First-principles data

Crystal & System & Functional & Remark & Result \\
\hline
N vacancy near the interface of SiO2 on Si3N4 (model 2) & z = 1.2 Å into a-Si3N4 (z = 0 at interface 2), bonding neighbors: 3 Si & TASK & one site in one model; a metastable level in HSE06; the defect moves or rebonds away from this site; the same calculation in HSE06 missed its lab check & thermodynamic charge-state transition energy (+1/0) measured from the valence band top of amorphous Si3N4 2.28 eV \\
anatase TiO2(001) hydroxylated to 4.7 terminal OH groups/nm² & Ti atom (in C12H30N3Ti; bonded to 3 N, and to O of the surface) of the adsorbed product of the step O-H* + Ti(NEt2)4 → O-Ti(NEt2)3* + HNEt2, adsorbed at an areal density of 0.78/nm² & PBEsol ΔSCF on r2SCAN+rVV10 geometries & not checked against measurements; the real surface's full reconstruction is left out; the product may have lower forms; less sure for a transition metal in a compound & core-level Ti 2p3/2 binding-energy shift (relative to Ti bonded to 4 N in gaseous Ti(NEt2)4) 0.36 eV \\
the reaction Ru(C6H6)(chd)* → Ru(chd)* + C6H6* on Ru(10-15) precovered with 5.9 CO per nm² & 1.69 nm² cell, chd: 1,3-cyclohexadiene & harmonic transition-state theory on r2SCAN+rVV10//rev-vdW-DF2 & the same calculation in rev-vdW-DF2 missed its lab check on clean surfaces' barriers; the barrier may be too high, as the path starts above the reactants' lowest state; any barrier to entering the layer is left out; may be too fast, as any rise to the separated fragments isn't counted & log10 of the unblocked reaction probability per gas-surface encounter at 300 °C (no blocking by the layer) 0.0 \\
amorphous Ga-Zn mixed oxide with a molar Ga-to-Zn ratio of 1:1 & O atom (bonded to 1 Ga and 3 Zn at 1.88 to 2.13 Å), pristine, quenched model 3 & HSE06 on r2SCAN geometries & such values missed their lab check; a learned potential made the glass & ¹⁷O C_Q -1.72 MHz \\